Computed values

We ran hybrid DFT (HSE06) on Au1 P2 Sn4 (No. 12) and found that its calculated band gap is 0.00 eV.
We ran GW (G0W0@r2SCAN) on Cs2 O3 Se1 (No. 150) and found that its calculated band gap is 6.56 eV.
We ran vdW-DF-C09 on Cl2 Pt1 S1 (No. 2) (biaxial ε$_∥$ = -2.4%, (100) plane) (remark: doubtful: it relaxed to a cell whose proportions differ from the given one's by over 8%) and found that its volume is 20.4 Å³/atom.
We ran MACE-MPA-0 (machine-learned potential) on As4 Hg1 Mg1 Sn2 (No. 82) and found that its bulk modulus is 47 GPa.
When rock-salt LaN (3 GPa) is calculated with revPBE0, the calculated band gap is 1.41 eV.
We ran DFT (r2SCAN) on Al8 Eu2 Ge3 Rh2 Si1 (No. 107) and found that its net moment is 0.86 μB/atom.
When Al1 Cu3 Pt4 (No. 139) is calculated with DFT (r2SCAN), the density of states within about 0.2 eV of the Fermi level is 0.375 states/eV per atom, the shear modulus (Hill average) is 65.20 GPa, the Young's modulus (Hill average) is 177.6 GPa, the elastic constant C11 is 299.4 GPa, the elastic constant C12 is 162.7 GPa and the elastic constant C13 is 198.6 GPa.
When HfVAg (P4/nmm) is calculated with hybrid DFT (HSE06) (remark: without LO-TO splitting), the top optical phonon is 334 cm-1.
We ran hybrid DFT (HSE06) on Mg1 Rh4 Ti1 Zn2 (No. 123) (remark: doubtful: it includes the strain energy of another functional's geometry) and found that its energy of formation is -0.82 eV/atom.
When Ge1 Ru3 (No. 225) is calculated with SCAN+rVV10, the density of states within about 0.2 eV of the Fermi level is 0.947 states/eV per atom, the mean Fermi velocity is 2.807 10⁵ m/s, the spin polarisation near the Fermi level is 22.42 % and the largest spin moment on one atom is 1.581 μB.
When wolframite-type FeWO$_4$ is calculated with SCAN, the net moment is 0.67 μB/atom.
When La1 Lu1 O3 (No. 156) (biaxial ε$_∥$ = +1.6%, (11-20) plane) is calculated with DFT (r2SCAN), the lattice constant a is 3.797 Å, the lattice constant c is 6.044 Å, the density is 8.104 g/cm³, the mean distance to the nearest neighbour is 2.295 Å, the shortest distance from Lu to its first shell of neighbours is 2.178 Å and the longest distance from Lu to its first shell of neighbours is 2.208 Å.
We ran DFT (LDA) on C$_6$H$_2$F$_4$ (No. 14) and found that its energy of formation is -0.69 eV/atom.
When Al1 Pd3 (No. 221) is calculated with hybrid DFT (HSE06), the density of states within about 0.4 eV of the Fermi level is 0.538 states/eV per atom.
When Cu1 Fe4 V5 (No. 123) is calculated with rVV10, the density of states within about 0.2 eV of the Fermi level is 1.204 states/eV per atom, the spin polarisation near the Fermi level is 19.48 %, the shear modulus (Hill average) is 65.29 GPa, the Young's modulus (Hill average) is 177.1 GPa, the elastic constant C11 is 297.4 GPa and the elastic constant C12 is 130.4 GPa.
When Mg2 O5 W1 (No. 63) is calculated with mTASK, the calculated band gap is 3.29 eV.
We ran r2SCAN-L on Cl6 Na2 Pd1 (No. 148) (remark: doubtful: it includes the strain energy of another functional's geometry) and found that its energy of formation is -1.22 eV/atom.
In experiments on MnRh (tetragonal CuAu (L1_0) type, P4/mmm), the ordered moment is 2.3 μB (for Mn, 77 K, neutron diffraction). We ran hybrid DFT (HSE06) on B2 MnRh (↑↑ spin arrangement) and found that its density of states within about 0.4 eV of the Fermi level is 0.682 states/eV per atom, its spin polarisation near the Fermi level is 46.64 % and its largest spin moment on one atom is 4.017 μB.
When S1 Sn1 Te1 (No. 39) is calculated with BEEF-vdW, the density of states within about 0.2 eV of the Fermi level is 0.313 states/eV per atom.
We ran hybrid DFT (HSE06) on Ag2 Li2 S4 Ti1 (No. 121) (+1% uniaxial deformation along [001]) and found that its lattice constant a is 5.898 Å, its lattice constant c is 11.05 Å, its density is 3.504 g/cm³, its mean distance to the nearest neighbour is 2.370 Å, its shortest distance from Ti to its first shell of neighbours is 2.257 Å and its longest distance from Ti to its first shell of neighbours is 2.257 Å.
When Ni8Zn (I4/mmm) is calculated with MACE-MPA-0 (machine-learned potential), the shear modulus (Hill average) is 81.37 GPa, the Young's modulus (Hill average) is 213.6 GPa, the elastic constant C11 is 324.6 GPa, the elastic constant C12 is 84.22 GPa, the elastic constant C13 is 160.1 GPa and the elastic constant C33 is 254.4 GPa.
When C$_{18}$H$_{12}$IN$_3$O$_3$ (No. 2) is calculated with GW (G0W0@r2SCAN), the calculated band gap is 4.15 eV.
When N (No. 12) is calculated with HSE06+D3 (remark: doubtful), the hole mass (harmonic mean over directions) is 5.906 m_e.
We ran hybrid DFT (HSE06) on Ge2 Hf3 (No. 127) (biaxial ε$_∥$ = -2.4%, (001) plane) and found that its density of states within about 0.2 eV of the Fermi level is 0.456 states/eV per atom, its energy relative to the unstrained cell is 21.99 meV/atom and its mean in-plane stress, positive in tension is -7.922 GPa.
When Br4 Rb2 S1 (No. 139) (+1.5% shear deformation between [100] and [001]) is calculated with evGW@r2SCAN, the calculated band gap is 5.12 eV.
We ran DFT (LDA) on S8 Sn1 Ti2 Zr1 (No. 12) (+4.5% shear deformation between [010] and [001]) and found that its density of states within about 0.4 eV of the Fermi level is 0.228 states/eV per atom, its energy relative to the unstrained cell is 2.519 meV/atom and its shear stress is 0.882 GPa.
When Cs1 H1 (Fm-3m) is measured, the band gap is 4.4 eV (at zero pressure). We ran hybrid DFT (HSE06) on Cs1 H1 (No. 221) (biaxial ε$_∥$ = +2%, (111) plane) and found that its calculated band gap is 3.56 eV.
When V4CrRu3 (P4/mmm) is calculated with PET-OMat-S (machine-learned potential), the volume is 13.2 Å³/atom.
We ran HSEsol on Hg1 Pb3 S4 (No. 25) and found that its calculated smallest direct gap is 0.815 eV.
When Cr1 O2 Sr1 (No. 123) ((100) in-plane biaxial strain of +2%, no out-of-plane cell relaxation) is calculated with hybrid DFT (HSE06), the net moment is 0.00 μB/atom.
We ran r2SCAN+rVV10 on O3 Pd1 Te1 (No. 11) ((001) in-plane biaxial strain of +2%, no out-of-plane cell relaxation) and found that its calculated band gap is 0.88 eV.
We ran hybrid DFT (HSE06) on Ir1 O12 Y6 (No. 148) and found that its largest spin moment on one atom is 1.755 μB.